First-principles data

Mg2RhAl3 (No. 166), pressurized to 10 GPa by r2SCAN+SOC -> average DOS within approximately ±0.2 eV of the Fermi level 0.287 states/eV per atom
Pd3Cu2In2 (No. 166), +1% biaxial strain parallel to (0001), zero out-of-plane strain by HSE06 hybrid DFT -> average DOS within approximately ±0.2 eV of the Fermi level 0.293 states/eV per atom, strain energy 2.644 meV per atom, half-trace of the in-plane stress tensor (compression negative) 2.606 GPa
Au2InBi (No. 123), -0.75% axial strain in the [100] direction by vdW-DF-C09 -> average DOS within approximately ±0.2 eV of the Fermi level 0.435 states/eV per atom, Fermi velocity averaged over the Fermi surface 9.913 10⁵ m/s
Fe3Ni5 (No. 166), -0.8% (0001) biaxial strain by r2SCAN meta-GGA -> average DOS within approximately ±0.2 eV of the Fermi level 0.795 states/eV per atom, DOS spin polarization near E_F -65.11 %, highest spin moment of any atom 2.900 μ_B, strain energy 1.803 meV per atom, half-trace of the in-plane stress tensor (compression negative) -3.409 GPa
LiZr4In (Cmmm) by DFT-LDA -> average DOS within approximately ±0.2 eV of the Fermi level 0.901 states/eV per atom
Hf3BN2 (No. 71) by revTPSS -> average DOS within approximately ±0.2 eV of the Fermi level 0.229 states/eV per atom
MoIr3 (No. 139) by r2SCAN meta-GGA -> average DOS within approximately ±0.2 eV of the Fermi level 0.831 states/eV per atom, Fermi velocity averaged over the Fermi surface 4.663 10⁵ m/s
CrCo (No. 62), pressurized to 20 GPa by optB86b-vdW -> average DOS within approximately ±0.2 eV of the Fermi level 1.091 states/eV per atom
NiSi (No. 59), shear strain of +2.4% between the [100] and [001] directions by OFR2 -> average DOS within approximately ±0.2 eV of the Fermi level 0.274 states/eV per atom, Fermi velocity averaged over the Fermi surface 5.844 10⁵ m/s, strain energy 2.423 meV per atom, shear stress component 2.873 GPa
SrPd2AsP3 (No. 44), +1.6% (010) biaxial strain by DFT (PBEsol) -> average DOS within approximately ±0.2 eV of the Fermi level 0.236 states/eV per atom, strain energy 5.315 meV per atom, half-trace of the in-plane stress tensor (compression negative) 2.502 GPa
BaCrS2 (P4/nmm) by DFT-LDA -> average DOS within approximately ±0.2 eV of the Fermi level 0.337 states/eV per atom, DOS spin polarization near E_F -10.90 %, highest spin moment of any atom 2.950 μ_B, E_MAE (easy axis > 0) 0.077 meV per atom, MAE per unit volume (positive for easy-axis anisotropy) 0.558 MJ/m³, m_L (most magnetic element) -0.030 μ_B
Mo2MnS2Se4 (No. 156) by rVV10+SOC (remark: not the ground state; doubtful: the run may have ended in a false, metastable or unconverged electronic or spin state) -> average DOS within approximately ±0.2 eV of the Fermi level 0.433 states/eV per atom, highest spin moment of any atom 2.028 μ_B, largest orbital moment magnitude on any atom 0.027 μ_B
Pt7Cu (No. 225), pressurized to 10 GPa by rMS-RPBEl -> average DOS within approximately ±0.2 eV of the Fermi level 1.051 states/eV per atom
Pt2SeO (No. 123) by MVS -> average DOS within approximately ±0.2 eV of the Fermi level 0.513 states/eV per atom, Fermi velocity averaged over the Fermi surface 7.666 10⁵ m/s
Hf2PdSb3 (No. 115) by TPSS -> average DOS within approximately ±0.2 eV of the Fermi level 0.522 states/eV per atom
Mo4IrRhCo2 (P4/mmm) by LDA (VWN) -> average DOS within approximately ±0.2 eV of the Fermi level 0.602 states/eV per atom
Ni2Pd4Ge3 (No. 38), +1% (001) biaxial strain by SG4 -> average DOS within approximately ±0.2 eV of the Fermi level 0.321 states/eV per atom
Ca4Ni4Al (No. 12) by r2SCAN+rVV10 (remark: doubtful) -> average DOS within approximately ±0.2 eV of the Fermi level 0.484 states/eV per atom
TiNi4Au (No. 216), pressurized to 10 GPa by DFT-LDA -> average DOS within approximately ±0.2 eV of the Fermi level 0.622 states/eV per atom
ordered GeS1.5Te0.5, 2D slab, -0.8% in-plane biaxial strain by DFT-LDA -> average DOS within approximately ±0.2 eV of the Fermi level 0.254 states/eV per atom
TaPCl (No. 8), -1% (001) biaxial strain by r2SCAN+D3(BJ) -> average DOS within approximately ±0.2 eV of the Fermi level 0.291 states/eV per atom, strain energy 1.994 meV per atom, half-trace of the in-plane stress tensor (compression negative) -1.465 GPa
RhCo6Pt (No. 187) by DFT-LDA -> average DOS within approximately ±0.2 eV of the Fermi level 0.993 states/eV per atom, DOS spin polarization near E_F -9.12 %, isotropic shear modulus μ (Hill approximation) 110.8 GPa, VRH Young's modulus 290.6 GPa, elastic stiffness coefficient c11 384.6 GPa, elastic stiffness coefficient c12 202.0 GPa
Nb2TaSiGe5 (C2), +2.4% biaxial strain in the (001) plane by DFT (PBEsol) -> average DOS within approximately ±0.2 eV of the Fermi level 0.384 states/eV per atom, strain energy 19.03 meV per atom, half-trace of the in-plane stress tensor (compression negative) 7.750 GPa
Ba2GaSe (No. 63) by mBEEF -> average DOS within approximately ±0.2 eV of the Fermi level 0.591 states/eV per atom
BaMgCu (No. 129) by HSE06 hybrid DFT -> average DOS within approximately ±0.2 eV of the Fermi level 0.615 states/eV per atom
LuNiC2 (No. 129) by mBEEF -> average DOS within approximately ±0.2 eV of the Fermi level 0.371 states/eV per atom
Cs3In3As2 (No. 166), using the Cs3Li3As2 cell parameters by DFT (PBEsol) -> average DOS within approximately ±0.2 eV of the Fermi level 0.947 states/eV per atom
ordered Cd0.8Hg0.2O (No. 87) by r2SCAN meta-GGA -> average DOS within approximately ±0.2 eV of the Fermi level 0.134 states/eV per atom
Rh4CuAl5 (No. 123) by WC -> average DOS within approximately ±0.2 eV of the Fermi level 0.243 states/eV per atom
ordered Mg3Ga0.5Al0.5 (No. 123) by HSEsol -> average DOS within approximately ±0.2 eV of the Fermi level 0.352 states/eV per atom
Rh2CuAl4 (R-3m) by DFT (PBEsol) -> average DOS within approximately ±0.2 eV of the Fermi level 0.284 states/eV per atom
Ba2RuFeO6 (Fm-3m), +1.5% uniaxial strain along [111] by v2-sregTM -> average DOS within approximately ±0.2 eV of the Fermi level 0.479 states/eV per atom, DOS spin polarization near E_F 68.25 %, highest spin moment of any atom 3.923 μ_B